First-principles data

We ran r2SCAN+rVV10 on AuSn15Te16 (space group R3m) and found that its density is 6.59 g cm⁻³, its energy above the convex hull of competing phases is 17 meV/atom, its cohesion energy is 3.25 eV atom⁻¹ and its D(E$_{F}$) is 0.24 per eV per atom.